Within HSE06@PBE, MoO2Br2 [Cc] is found to have a calculated minimum direct energy gap of 2.319 eV.
Within HSE06@PBE, a sheet of InGaSeTe [R3m] (3 layers) is found to have a calculated energy gap of 1.32 eV.
BaSrZrGeO6 [F-43m] was studied in DFT (PBEsol), where its calculated max. energy gap near EF equals 4.068 eV and its calculated E_LUMO − E_HOMO equals 4.068 eV.
Within PET-OMat-S (machine-learned potential), Ge3Sc6Sb6As2Te19 [P31m] (far pair) (remark: doubtful: it includes the strain energy of another functional's geometry) is found to have an E(pair) − E(isolated defects) of -0.292 eV.
Experiment gives SrCrO3 (tetragonal perovskite, P4/mmm) an ordered moment of 0.8 μB (for Cr, minority tetragonal phase). cubic perovskite SrCrO3 was studied in r2SCAN meta-GGA, where its maximum local spin moment equals 1.660 μB.
An ultrathin sheet of HfSnS4 [C2/m] (layer count 1) was studied in DFT (PBE), where its ionization potential (IP) equals 6.52 eV.
Within DFT (PBEsol), the Cd_{Al} defect in B20 PtAl [P213] (on 1 of 16 sublattice sites) (remark: doubtful) is found to have a DOS within ~0.4 eV of EF of 0.242 states/eV per atom.
the W (110) surface (4.5 Å thick film) was studied in DFT (PBE), where its DOS within ~0.2 eV of EF equals 0.978 states/eV per atom.